Calculated properties

Formula & Space group & Functional & Remark & Result \\
\hline
Ta2PdS4Se2 & Cm, No. 8 & GGA-PBEsol & doubtful: it includes the strain energy of another functional's geometry & energy of formation -0.86 eV per atom \\
AlGa2ScN4 & P3m1, No. 156 & MACE-MPA-0 (machine-learned potential) & - & volume 12.1 Å³ per atom \\